Calculated properties

When lithium manganese oxide (Li5MnO4) [P-1, #2] is calculated with r2SCAN+U, the calculated least direct gap is 3.02 eV.
We ran hybrid DFT (HSE06) on sodium magnesium manganese oxide (Na2MgMn2O6) [C2/m, #12] and found that its sizes of the largest moments within atomic spheres (Mn) is 2.68 μB.
We ran hybrid DFT (HSE06) on Sc6GeSe2S3 [C2/m, #12] and found that its calculated band gap is 0.0 eV.
When francium ytterbium chloride (Fr2YbCl4) [I4/mmm, #139] is calculated with r2SCAN+rVV10, the nearest neighbours (Yb–Cl) is 2.67 Å and the nearest neighbours (Fr–Cl) is 3.50 Å.